Crystal; Space group; Method; Electron band mass [m_e]
monoclinic Ca2Sb2O7; P21, monoclinic; r²SCAN+D3(BJ)-ATM; 0.56
tetragonal CsAuBr2; P4/nmm, tetragonal; HSE06 hybrid DFT; 0.24
orthorhombic SnO; Cmce, orthorhombic; r²SCAN+rVV10; 0.30
monoclinic ZrPt2S6; C2/m, monoclinic; vdW-DF-cx; 0.98